First-principles data

At the r2SCAN meta-GGA level, Pd₅Te₇ (palladium telluride) (space group C2/m, No. 12) shows a real part of the dielectric function at 633 nm of -14 and a dielectric loss factor ε″ at 633 nm wavelength of 19.
According to r2SCAN meta-GGA, ZrRuC (zirconium ruthenium carbide) (space group P6̄2m, No. 189) has a real part of the dielectric function at 633 nm of 19 and a dielectric loss factor ε″ at 633 nm wavelength of 19.
According to r2SCAN meta-GGA, the Au-Sn-Bi compound Au₄Sn₃Bi (space group Cmmm, No. 65) has a real part of the dielectric function at 633 nm of -26 and a dielectric loss factor ε″ at 633 nm wavelength of 22.
At the r2SCAN meta-GGA level, YTaB₄ (yttrium tantalum boride) (space group P6/mmm, No. 191) shows a real part of the dielectric function at 633 nm of 1.5 and a dielectric loss factor ε″ at 633 nm wavelength of 22.